compound; case; functional; remark; result
α-cristobalite SiO2(101) surface with 4.9 single silanol groups per nm²; band of the symmetric C-H stretch of CH2 bonded to C and Zn (one mode per cell) at the reacting site after the step Hf-O-H* + ZnEt2 → Hf-O-ZnEt* + C2H6 (earlier: HfCl4 binds at O-H and loses Cl as HCl, then H2O replaces the grafted group's Cl with OH, releasing HCl (three times)), cell area 1.6 nm²; r2SCAN+rVV10; the product may have lower forms; "mean length of the stretching bonds 1.096 Å; Cartesian force constant between the bond's two atoms (along the bond) 29.4 eV/Å²"
amorphous InGaZnO4 with 6.9 OH per nm²; band of the O-H stretch of OH bonded to Ga and Zn (one mode per cell) at the reacting site after the step O-H* + O-AlCl2* → (O)2AlCl* + HCl (earlier: AlCl3 monomer binds at O-H and loses Cl as HCl), 1.2 nm² cell; r2SCAN+rVV10; "one small patch, and a learned potential made the glass; other bonds also changed, which the equation doesn't show; the product may have lower forms"; "mean length of the stretching bonds 0.962 Å; Cartesian force constant between the bond's two atoms (along the bond) 49.7 eV/Å²"
β-Si3N4(0001) with 6.0 NH2 and 6.0 NH per nm²; band of the antisymmetric N-C stretch of CH3 bonded to N (one mode per cell) at the reacting site after the step N-H* + SiMe2(NMe2)2 → N-SiMe2(NMe2)* + HNMe2, 1.5 nm² cell; GGA-PBEsol; the product may have lower forms; mean length of the stretching bonds 1.448 Å
clean 2×1-reconstructed Si(001) surface; band of the antisymmetric Si-C stretch of C bonded to B and three Si (one mode per cell) at the reacting site after the step BH3(g) → BH2* + H* (at the two atoms of one dimer (bare Si and bare C)), cell area 2.4 nm²; rev-vdW-DF2; the product may have lower forms; mean length of the stretching bonds 2.026 Å